Computed values

Task: estimate the r²SCAN+D4 result for the neutral La self-interstitial in Al<sub>9</sub>Ca<sub>2</sub>La (C2/m) (36-atom cell, chemical potentials of the pure elements).
Answer: ΔE<sub>f</sub> 2.56 eV

Task: estimate the HSE06+D3(BJ) result for a neutral Si-on-Zn antisite in ZnSiN2 (R3m) (28-atom cell, from the pure elements) (remark: doubtful: it includes the strain energy of another functional's geometry).
Answer: ΔE<sub>f</sub> -0.86 eV

Q: What does PET-MAD-S 1.6 (machine-learned potential) give for a neutral Pd monovacancy (site 1 of 4) in Pd<sub>8</sub>Pt<sub>2</sub>Sn (P-1) (33-atom cell, chemical potentials of the pure elements)?
A: The ΔE<sub>f</sub> is 1.21 eV.

Q: What does SevenNet-l3i5 (machine-learned potential) give for the neutral Hf self-interstitial in CaHf<sub>3</sub>N<sub>4</sub> (P6<sub>3</sub>/mmc) (48-atom cell, chemical potentials of the pure elements)?
A: The ΔE<sub>f</sub> is 7.73 eV.

Q: What does r²SCAN give for a neutral Fe-on-P antisite (site 1 of 4) in CoFe<sub>3</sub>P<sub>4</sub> (Pm) (32-atom cell, chemical potentials of the pure elements) (remark: doubtful: it includes the strain energy of another functional's geometry)?
A: The ΔE<sub>f</sub> is 2.43 eV.

Task: estimate the HSE06 result for a neutral Au-on-Al antisite (next to 2 Al) in Al<sub>3</sub>AuLa<sub>3</sub> (C2/m) (42-atom cell, chemical potentials of the pure elements) (remark: doubtful: it includes the strain energy of another functional's geometry).
Answer: ΔE<sub>f</sub> -0.46 eV

Task: estimate the r²SCAN+D4 result for a neutral Se monovacancy (site 2 of 3) in ordered Cd<sub>0.5</sub>Hg<sub>0.5</sub>S<sub>0.5</sub>Se<sub>0.5</sub> (P3m1) (36-atom cell, chemical potentials of the pure elements).
Answer: ΔE<sub>f</sub> 1.69 eV

Q: What does PET-OMat-S+D3(BJ) (machine-learned potential) give for a neutral In monovacancy in In<sub>2</sub>N<sub>2</sub>Sr (P6<sub>3</sub>/mmc) (40-atom cell, chemical potentials of the pure elements)?
A: The ΔE<sub>f</sub> is 4.19 eV.

Q: What does optPBE-vdW give for a neutral Se monovacancy (next to 1 Ca and 5 La) in CaLa<sub>3</sub>Se<sub>4</sub> (Cmmm) (32-atom cell, chemical potentials of the pure elements) (remark: doubtful: it includes the strain energy of another functional's geometry)?
A: The ΔE<sub>f</sub> is 4.64 eV.

Task: estimate the PBEsol result for a neutral Ca-on-Ba antisite in Ba<sub>2</sub>CaFeO<sub>6</sub> (Fm-3m) (30-atom cell, chemical potentials of the pure elements).
Answer: ΔE<sub>f</sub> 0.74 eV

Task: estimate the rVV10 result for a neutral S-on-Se antisite (site 5 of 5) in Hf2TaSSe5 (P3m1) (36-atom cell, from the pure elements).
Answer: ΔE<sub>f</sub> -0.68 eV

Task: estimate the PET-MAD-S 1.6 (machine-learned potential) result for a neutral W monovacancy in Mo<sub>5</sub>TaW<sub>2</sub> (I4/mmm) (32-atom cell, chemical potentials of the pure elements).
Answer: ΔE<sub>f</sub> 3.38 eV

Task: estimate the PBEsol result for a neutral H interstitial defect in zinc(II) oxide (R3m) (32-site supercell, μ_O at the O-rich limit).
Answer: ΔE<sub>f</sub> 1.06 eV

Task: estimate the PET-OMat-S (machine-learned potential) result for a neutral Ta-on-Pd antisite in Nb<sub>5</sub>PdTa<sub>2</sub> (I4/mmm) (32-atom cell, chemical potentials of the pure elements).
Answer: ΔE<sub>f</sub> 0.29 eV

Q: What does MACE-MPA-0 (machine-learned potential) give for the neutral Mg self-interstitial in InMg<sub>14</sub>Sn (P4/mmm) (32-atom cell, chemical potentials of the pure elements)?
A: The ΔE<sub>f</sub> is 1.79 eV.

Q: What does mBEEF give for a neutral Ga-on-In antisite (site 1 of 2) in GaIn<sub>3</sub>N<sub>6</sub>Sc<sub>2</sub> (C2/m) (36-atom cell, chemical potentials of the pure elements) (remark: doubtful: it includes the strain energy of another functional's geometry)?
A: The ΔE<sub>f</sub> is -0.53 eV.

Task: estimate the r²SCAN result for a neutral Ga monovacancy in GaPdRhTi (I-4m2) (32-atom cell, chemical potentials of the pure elements).
Answer: ΔE<sub>f</sub> 2.20 eV

Q: What does rVV10 give for the neutral Ni self-interstitial in NiTaTe<sub>2</sub> (Pmna) (32-atom cell, chemical potentials of the pure elements)?
A: The ΔE<sub>f</sub> is 0.68 eV.

Task: estimate the PET-OMat-S (machine-learned potential) result for a neutral La monovacancy (site 2 of 2) in La<sub>3</sub>P<sub>2</sub>Rh<sub>9</sub> (P-3m1) (28-atom cell, chemical potentials of the pure elements).
Answer: ΔE<sub>f</sub> 5.43 eV

Q: What does HSE06 give for the neutral In self-interstitial in AuInNiSn (P3m1) (36-atom cell, chemical potentials of the pure elements) (remark: doubtful: it includes the strain energy of another functional's geometry)?
A: The ΔE<sub>f</sub> is 0.79 eV.

Task: estimate the r²SCAN result for a neutral Cr-on-Sc antisite in CrO<sub>4</sub>ScZn (Imma) (28-atom cell, chemical potentials of the pure elements).
Answer: ΔE<sub>f</sub> 3.22 eV

Q: What does HSE06 give for a neutral Ti vacancy (site 3 of 3) in ZrTi3NbN5 (R3m) (40-atom cell, from the pure elements) (remark: doubtful: it includes the strain energy of another functional's geometry)?
A: The ΔE<sub>f</sub> is 2.90 eV.

Task: estimate the LDA result for a neutral Ni monovacancy in Al<sub>9</sub>Ni<sub>2</sub> (P2<sub>1</sub>/c) (44-site supercell, μ_Al at the Al-rich limit) (remark: doubtful: it includes the strain energy of another functional's geometry).
Answer: ΔE<sub>f</sub> 0.66 eV

Task: estimate the r²SCAN+SOC result for a neutral Pt monovacancy in Mg<sub>2</sub>PdPt (Cmmm) (32-atom cell, chemical potentials of the pure elements) (remark: doubtful: it includes the strain energy of another functional's geometry).
Answer: ΔE<sub>f</sub> 2.11 eV